{"compound": "a-Si3N4 slab terminated by NH2 (4.3 nm⁻²) and NH (4.3 nm⁻²)", "system": "MoCl5 adsorbed on a full inhibitor layer of CF3COOH (bound by CF3COOH + NH2* → C2O2F3* + NH3; 3.4 per nm²), in-plane cell area 1.16 nm²", "method": "HSE06-D3(BJ)//r²SCAN+rVV10", "remark": "not checked against measurements; one patch of a glass that a learned potential made; the slab has a lower form", "molecular adsorption energy (negative if bound) [eV]": -0.64}
{"compound": "dehydrated surface of amorphous SiO2 bearing strained, exposed Si centers and 1.4 free OH groups per square nanometer", "system": "tricarbonyl(trimethylenemethane)ruthenium adsorbed on a full inhibitor layer of aniline (bound by aniline → C6H6N* + H*; 1.4 per nm²), in-plane cell area 1.45 nm²", "method": "ωB97M-V//r²SCAN+rVV10", "remark": "not checked against measurements; one patch of a glass that a learned potential made; the slab has a lower form", "molecular adsorption energy (negative if bound) [eV]": -0.71}
{"compound": "clean (0001) surface of ruthenium", "system": "tetrakis(ethylmethylamido)hafnium adsorbed on a full inhibitor layer of acetic acid (bound by AcOH → C2H3O2* + ½ H2; 7.6 per nm²), less one molecule per cell,, in-plane cell area 1.57 nm²", "method": "optB88-vdW//r²SCAN+rVV10", "remark": "not checked against measurements", "molecular adsorption energy (negative if bound) [eV]": -0.94}